DFT results

monoclinic Ag2ZnIn2S5 (silver zinc indium sulfide) (Cm); r²SCAN; lattice thermal conductivity along a at 300 K by the Boltzmann equation in r2SCAN: 1.23 W/(m K); lattice thermal conductivity along b at 300 K by the Boltzmann equation in r2SCAN: 1.88 W/(m K); lattice thermal conductivity along c at 300 K by the Boltzmann equation in r2SCAN: 0.99 W/(m K); free path beyond which half of the heat is carried at 300 K by the Boltzmann equation in r2SCAN: 19.7 nm; mean lattice thermal conductivity with one isotope of each element at 300 K by the Boltzmann equation in r2SCAN: 1.39 W/(m K); share of the heat-carrying phonons' scattering that is by four-phonon collisions at 300 K by the Boltzmann equation in r2SCAN: 30.8 %
BaAu2P4 (Fddd); r²SCAN; lattice thermal conductivity along a at 300 K by the Boltzmann equation in r2SCAN: 4.18 W/(m K); lattice thermal conductivity along b at 300 K by the Boltzmann equation in r2SCAN: 4.35 W/(m K); lattice thermal conductivity along c at 300 K by the Boltzmann equation in r2SCAN: 0.70 W/(m K); free path beyond which half of the heat is carried at 300 K by the Boltzmann equation in r2SCAN: 9.8 nm; mean lattice thermal conductivity with one isotope of each element at 300 K by the Boltzmann equation in r2SCAN: 3.08 W/(m K); share of the heat-carrying phonons' scattering that is by four-phonon collisions at 300 K by the Boltzmann equation in r2SCAN: 11.8 %